Calculated properties

NaBiTi2O6 (P4mm) / PBEsol (remark: doubtful) / CBM effective mass: 0.86 m0
ordered LiSn0.5Ge0.5O2 (Cm) / HSE06 (remark: doubtful) / CBM effective mass: 0.62 m0
Ca2ScBiSn2O9 (Cmmm) / MS2 / CBM effective mass: 0.57 m0
NaLiBeGeSe4 (I-4), uniaxial [001] strain of +0.5% / HSE06 / CBM effective mass: 0.67 m0